Calculated properties

| compound | system | theory | remark | shortest W–W bond [Å] | maximum bond distance r_max(W–W) [Å] | surface–adsorbate W–In bond length [Å] |
|---|---|---|---|---|---|---|
| bare W(110) | surface W atom (bonded to 10 W, and to In of the adsorbate; level with the adsorbate-free surface's top heavy atom; one of 4 alike) beside reacted InMe3 (split into CH3In (on W) and 2 × CH3 (on W)), coverage 0.88 per nm² | r2SCAN+rVV10 | other products may be lower | 2.66 | 3.25 | 2.82 |